DFT results

formula & space group & case & functional & remark & result \\
\hline
Li3SmSb2 & P-3m1 & Fe on Li's site, site 2d at 1/3 2/3 0.15 & r²SCAN with HSE06 band edges & further charges may be stable & unpaired electrons (charge 0) 3 \\
YOF & R-3m, no. 166 & Ar_i migration, rhombohedral, charge state 0 & HSE06 & - & migration barrier (within the (0 0 1) plane) 0.84 eV \\
La3BeAlS7 & P63, no. 173 & S vacancy (VS), Wyckoff position 6c at (0.11, 0.59, 0.28) & r²SCAN with HSE06 band edges & further charges may be stable & zero phonon line (hole capture at charge +1) 2.25 eV; relaxation energy (hole capture at charge +1) 0.62 eV; mean phonon energy (hole capture at charge +1) 33 meV; lower bound on the Huang Rhys factor (hole capture at charge +1) 18.5; classical barrier to nonradiative capture (hole capture at charge +1) 1.08 eV; emission peak if radiative (hole capture at charge +1) 1.63 eV \\
Sr3NF3 & Pm-3m, no. 221 & (100) facet, SrF2 termination above Sr2NF, from the bulk band edges & r2SCAN & - & ionization energy 2.0 eV \\
Na3DyCl6 & P21/c & Hf on Dy's site & r²SCAN+rVV10 with HSE06 band edges & further charges may be stable & emission width at 300 K (hole capture at charge 0) 0.53 eV \\
TiNbFe4 & F-43m & (111) surface, ending in Ti over 3 Fe & r2SCAN & - & work function 3.1 eV \\
AgAuF4 & I4/mcm, no. 140 & F interstitial (F_i), in the growth limit that most favours this defect & r²SCAN with HSE06 band edges & - & formation energy with Fermi level in mid gap 0.33 eV \\
ScNbIr2Sb2 & Pmn21, no. 31 & (100) facet, ScNbIr2Sb2 termination above ScNbIr2Sb2 & r2SCAN & - & surface energy 1.7 J/m2 \\
perovskite YScO3 & - & Cl-on-O substitution (ClO), Wyckoff position 4c at (0.44, 0.25, 0.63), growth conditions giving the defect its lowest formation energy & r²SCAN with HSE06 band edges & further charges may be stable & formation energy with Fermi level at valence band top (charge +1) -2.37 eV \\
Ba2SrRuO6 & I4/m, no. 87 & (101) facet, half a layer of Sr termination above O & r2SCAN & - & moment within spheres of topmost atoms (Ru) 1.00 μB \\
PtSi3As2 & P1, no. 1 & Sn-on-As substitution (SnAs), 1a site (0.44, 0.69, 0.31), most favorable growth conditions for the defect & r²SCAN with HSE06 band edges & - & formation energy with Fermi level in mid gap 1.15 eV \\
K2Zr(BO3)2 & R-3m, no. 166 & O interstitial (O_i), in the growth limit that most favours this defect & r²SCAN with HSE06 band edges & - & formation energy with Fermi level in mid gap 2.25 eV \\
tetragonal BaTiO3 & - & self-trapped electron & r2SCAN & By its imaginary polar vibration the perfect crystal would distort at 0 K, and these numbers are for the undistorted form; no self-trapped carrier was found & trapping energy 0.00 eV \\
HgGa2I2 & R-3m & - & r²SCAN+rVV10 & - & calculated layer band gap 0.94 eV; calculated layer least direct gap 1.76 eV; calculated layer band gap with spin-orbit coupling 0.62 eV \\
orthorhombic ZrRuP & - & (210) facet, P termination above Zr & r2SCAN & - & tensile surface stress averaged over directions 1.8 N/m \\
sinoite (Si2N2O) & - & Al–O complex (AlSi–ON) & PBE0 & - & transition level above valence band (+1/0) 0.43 eV \\